First-principles data

Calculations on a neutral Ca-on-Pd antisite (site 2 of 2) in CaYPd6 (space group P-6m2) (24-atom cell) with r2SCAN meta-GGA yield a mean radial displacement of the defect's first coordination shell (positive outward) of 0.063 Å and a largest displacement magnitude among host-lattice atoms of 0.223 Å. With r2SCAN meta-GGA, we obtain for a neutral vacant Mn site (Va_Mn) in GaMnO5Sr2 (space group Ima2) (simulation box of 36 atoms) a mean radial displacement of the defect's first coordination shell (positive outward) of 0.169 Å and a largest displacement magnitude among host-lattice atoms of 0.454 Å. Calculations on a neutral vacant In site (Va_In) (site 2 of 2) in BiIn2SbTe4 (space group P2/m) (simulation box of 32 atoms) with r2SCAN meta-GGA yield a mean radial displacement of the defect's first coordination shell (positive outward) of -0.012 Å and a largest displacement magnitude among host-lattice atoms of 0.101 Å. With r2SCAN meta-GGA, we obtain for a neutral Au antisite on the Zn site (Au_Zn) (site 2 of 3) in AuNi4Zn3 (space group Pmma) (simulation box of 32 atoms) a mean radial displacement of the defect's first coordination shell (positive outward) of 0.049 Å and a largest displacement magnitude among host-lattice atoms of 0.124 Å. With r2SCAN meta-GGA, we obtain for a neutral Zn antisite on the Mg site (Zn_Mg) in Mg2Te5Zn3 (space group I-4m2) (simulation box of 30 atoms) a mean radial displacement of the defect's first coordination shell (positive outward) of -0.110 Å and a largest displacement magnitude among host-lattice atoms of 0.111 Å. With r2SCAN meta-GGA, we obtain for a neutral Sb antisite on the Au site (Sb_Au) in AuNi3Sb8 (space group R-3) (simulation box of 48 atoms) a mean radial displacement of the defect's first coordination shell (positive outward) of 0.171 Å and a largest displacement magnitude among host-lattice atoms of 0.172 Å. With r2SCAN meta-GGA, we obtain for a neutral Mn-on-Al antisite in ScMnAl (space group Imma) (36-atom cell) a mean radial displacement of the defect's first coordination shell (positive outward) of -0.023 Å and a largest displacement magnitude among host-lattice atoms of 0.061 Å. Calculations on a neutral As antisite on the Al site (As_Al) (site 2 of 4) in Al3AsP2 (space group P-4m2) (simulation box of 48 atoms) with r2SCAN meta-GGA yield a mean radial displacement of the defect's first coordination shell (positive outward) of 0.128 Å and a largest displacement magnitude among host-lattice atoms of 0.131 Å. With r2SCAN meta-GGA, we obtain for a neutral vacant Al site (Va_Al) (4-fold site) in Al4La (space group I4/mmm) (simulation box of 25 atoms) a mean radial displacement of the defect's first coordination shell (positive outward) of -0.478 Å and a largest displacement magnitude among host-lattice atoms of 0.480 Å. With r2SCAN meta-GGA, we obtain for a neutral vacant Al site (Va_Al) (site 1 of 2) in Al3Sc12Ti (space group P4/mmm) (simulation box of 32 atoms) a mean radial displacement of the defect's first coordination shell (positive outward) of 0.056 Å and a largest displacement magnitude among host-lattice atoms of 0.086 Å. Calculations on a neutral Ca-on-La antisite in CaLaPt4 (space group F-43m) (24-atom cell) with r2SCAN meta-GGA yield a mean radial displacement of the defect's first coordination shell (positive outward) of -0.025 Å and a largest displacement magnitude among host-lattice atoms of 0.080 Å. Calculations on a neutral Hf antisite on the Zn site (Hf_Zn) (site 3 of 3) in CuHf6Zn5 (space group C2/m) (simulation box of 24 atoms) with r2SCAN meta-GGA yield a mean radial displacement of the defect's first coordination shell (positive outward) of 0.060 Å and a largest displacement magnitude among host-lattice atoms of 0.105 Å.